Computed values

NiCo₃Fe₄B₄ (No. 38), neutral missing boron atom (v_B), 36-atom cell by r²SCAN -> density of states N(E) averaged over approximately E_F ± 0.4 eV 0.564 states/eV per atom, spin polarization ratio near the Fermi energy -50.46 %, net magnetic moment of the simulation cell (spin only) 42.8 μ_B, largest local magnetic moment (spin contribution) 2.744 μ_B
Fe₃LaBa₂O₉ (No. 164) by vdW-DF-C09 -> density of states N(E) averaged over approximately E_F ± 0.4 eV 0.337 states/eV per atom, spin polarization ratio near the Fermi energy -41.64 %, largest local magnetic moment (spin contribution) 2.998 μ_B
Sn₅AgAu₆ (No. 6), neutral missing tin atom (v_Sn) (site 1 of 5), 24-atom cell by MS-B86bl -> density of states N(E) averaged over approximately E_F ± 0.4 eV 0.367 states/eV per atom
PdHfGe (No. 186), neutral missing hafnium atom (v_Hf), 36-atom cell by HSE06 -> density of states N(E) averaged over approximately E_F ± 0.4 eV 0.295 states/eV per atom